Calculated properties

r²SCAN+rVV10 gives SiHMe3 adsorbed on 4H-SiC(0001), with one OH on each top Si atom (coverage 1.02 per nm², intact) (remark: an idealized termination) a shortest nonbonded H···O distance between adsorbate H and surface O of 2.49 angstrom.
r²SCAN+rVV10 predicts that CHF3 on alpha-cristobalite SiO2(101) bearing 4.9 surface Si-CH3 groups per nm² (coverage 0.61 per nm², intact) has a shortest nonbonded H···O distance between adsorbate H and surface O of 2.40 angstrom, a largest adsorption-induced change in C-F bond length of 0.004 angstrom and a largest adsorption-induced change in C-H bond length of -0.002 angstrom.
r²SCAN+rVV10 predicts that EtOH adsorbed on bare α-MoO3(010) (coverage 0.77 per nm², intact) has a shortest nonbonded H···O distance between adsorbate H and surface O of 2.27 angstrom.
r²SCAN+rVV10 gives Sc(MeCp)3 adsorbed on hydroxylated α-Al2O3(0001), with 15.3 bridging OH per nm² (coverage 0.73 per nm², intact) (remark: partly dissociated, with a bond stretched by over 18%) a shortest nonbonded H···O distance between adsorbate H and surface O of 2.24 angstrom, a largest adsorption-induced change in Sc-C bond length of 1.046 angstrom and a largest-magnitude change in C-C bond length on adsorption (signed) of 0.029 angstrom.
r²SCAN+rVV10 predicts that tricarbonyl(2,3-dimethylbutadiene)ruthenium adsorbed on amorphous Si2N2O with 1.7 NH2, 3.4 OH and 3.4 NH per nm² (coverage 0.85 per nm², intact) (remark: one small patch, and a learned potential made the glass; the surface is metastable, as it has a lower form) has a shortest nonbonded H···O distance between adsorbate H and surface O of 2.36 angstrom and a largest adsorption-induced change in Ru-C bond length of 0.023 angstrom.